Task: estimate the PET-MAD-S 1.6 (machine-learned potential) result for the antifluorite K2Po(1 1 1) surface (9.6-Å-thick slab).
Answer: surface energy σ 0.2 J/m²

Q: What does PBEsol give for the IrNb2Si2(1 0 0) surface (P4/mbm, tetragonal) (6.1-Å-thick slab)?
A: The surface energy σ is 2.6 J/m².